| crystal | space group | case | functional | remark | initial-state contribution to the P 2p XPS binding-energy shift from the pristine crystal, averaged over 3 atoms 2.8 Å from the defect centre [eV] | initial-state contribution to the Ga 2p XPS binding-energy shift from the pristine crystal, averaged over 3 atoms 3.6 Å from the defect centre [eV] | initial-state contribution to the Ga 2p XPS binding-energy shift from the pristine crystal, averaged over 3 atoms 4.0 Å from the defect centre [eV] | initial-state contribution to the P 2p XPS binding-energy shift from the pristine crystal, averaged over 2 atoms 4.1 Å from the defect centre [eV] | initial-state contribution to the Ga 2p XPS binding-energy shift from the pristine crystal, averaged over 3 atoms 4.7 Å from the defect centre [eV] | initial-state contribution to the P 2p XPS binding-energy shift from the pristine crystal, averaged over 3 atoms 5.1 Å from the defect centre [eV] |
|---|---|---|---|---|---|---|---|---|---|---|
| zinc-blende GaP | F-43m | Zn on Ga's site next to a vacancy of P, charge +2 | r2SCAN | such values missed their lab check, which had only other elements; one k-point can split like atoms by about 0.3 eV | 0.23 | 1.29 | 0.40 | 0.72 | 0.32 | 0.77 |